Computed values

| Crystal | Case | Functional | Remark | ¹¹⁵In quadrupole coupling C_Q (eQV_zz/h) [MHz] |
|---|---|---|---|---|
| low-density a-InGaZnO$_4$ model with ρ = 5.53 g·cm⁻³ | In atom (bonded to 5 O and 1 H; to 6 O without the defect; 2.00 Å from the defect) at interstitial H (charge -1; as H on metal; nearest metals In at 2.0 Å, In at 2.0 Å, Zn at 2.4 Å, Zn at 2.9 Å and In at 3.1 Å) | LAK on r²SCAN geometries | such values missed their lab check, which had only other elements; a learned potential made the glass; usually not the lowest form at this charge | -198 |
| amorphous In-Ga-Zn oxide (In:Ga:Zn = 1:1:2) | In atom (bonded to 6 O; 4.00 Å from the defect) at an O vacancy holding two H (charge +2; as one H on metal and a hydroxyl; the missing O was bonded to 3 In and 1 Zn; nearest metals Zn at 1.9 Å, In at 2.0 Å, In at 2.3 Å, In at 2.9 Å and Zn at 3.7 Å) | LAK on r²SCAN geometries | such values missed their lab check, which had only other elements; a learned potential made the glass | 190 |
| am-In$_2$O$_3$ | In atom (bonded to 5 O; to 6 O without the defect; 3.51 Å from the defect) at an O vacancy holding one H (charge +1; as H on metal; the missing O was bonded to 4 In; nearest metals In at 1.8 Å, In at 2.6 Å, In at 2.6 Å, In at 3.6 Å and In at 3.6 Å) | HSE06 on r²SCAN geometries | such values missed their lab check, which had only other elements; a learned potential made the glass; includes a lasting rearrangement of the glass | 140 |
| amorphous In-Ga-Zn-O (In:Ga:Zn = 4:1:1) | In atom (bonded to 5 O; to 6 O without the defect; 2.49 Å from the defect) at an O vacancy holding two H (charge 0; as two H on metals; the missing O was bonded to 2 In, 1 Ga and 1 Zn; nearest metals Ga at 2.0 Å, In at 2.4 Å, Zn at 2.4 Å, In at 2.5 Å and In at 3.2 Å) | HSE06 on r²SCAN geometries | such values missed their lab check, which had only other elements; a learned potential made the glass | 267 |